{"formula": "Zr6ON2", "sg": "P4_2/mnm", "xc": "r2SCAN", "energy of formation [eV per atom]": -1.57}
{"formula": "pyrite-type Ir3Te8", "sg": "R-3", "xc": "r2SCAN", "energy of formation [eV per atom]": -0.29}
{"formula": "Mn5Ga", "sg": "Cmmm", "xc": "r2SCAN", "energy of formation [eV per atom]": -0.10}
{"formula": "ScSbTe3", "sg": "P21/m", "xc": "r²SCAN+rVV10", "energy of formation [eV per atom]": -0.77}
{"formula": "Ti2InN MAX phase", "xc": "LDA", "energy of formation [eV per atom]": -1.34}
{"formula": "Sr2Ta2O7", "sg": "Cmcm", "xc": "r2SCAN", "energy of formation [eV per atom]": -3.34}
{"formula": "ThTi7O16", "sg": "P1", "xc": "r²SCANh", "energy of formation [eV per atom]": -3.40}
{"formula": "zinc diarsenide", "sg": "I4_122", "experimental value": "ZnAs2 (P21/c): formation enthalpy = -10 kcal/mol (298 K)", "xc": "r²SCAN+rVV10", "energy of formation [eV per atom]": -0.14}
{"formula": "PbIr2O6", "sg": "P-31m", "xc": "r2SCAN", "energy of formation [eV per atom]": -0.92}
{"formula": "ZrVO4", "sg": "P2/c", "xc": "HSE06", "energy of formation [eV per atom]": -3.08}
{"formula": "Be15Ge17P32", "sg": "P-4", "case": "without spin polarization", "xc": "HSE06", "energy of formation [eV per atom]": -0.30}
{"formula": "ordered SnSe0.75S0.25", "sg": "Pm", "xc": "HSE06", "energy of formation [eV per atom]": -0.43}
{"formula": "Ti5AgSn3", "sg": "P6_3/mcm", "xc": "r2SCAN", "energy of formation [eV per atom]": -0.33}
{"formula": "A15 Mo3Os", "sg": "Pm-3n", "xc": "r²SCAN+rVV10", "energy of formation [eV per atom]": 0.01}
{"formula": "zircon-type dysprosium arsenate", "xc": "r²SCAN+rVV10", "energy of formation [eV per atom]": -2.70}
{"formula": "delafossite silver indium oxide", "sg": "R-3m", "xc": "r²SCAN+rVV10", "energy of formation [eV per atom]": -1.27}